Compound  Case  Functional  Remark  Energy to move a solute from a substitutional site in bulk MoSi₂ to the MoSi₂ fracture surface (negative if bound) [eV]
Al substituting for Mo at the coincidence interface of tetragonal MoSi₂(110) with O-terminated α-quartz SiO₂(0001)  area per solute 1.59 nm², supercell with 9:7 surface cells, rotation angle 19°, in-plane strains in SiO₂ of 4.4% and 4%  DFT (r2SCAN)  not checked against measurements; an idealized interface, with no sites tried inside the SiO2; the partner has distorted; the conductor would break within itself first; the fracture surfaces are metastable; the bare oxygen-rich face may have a lower form  -5.20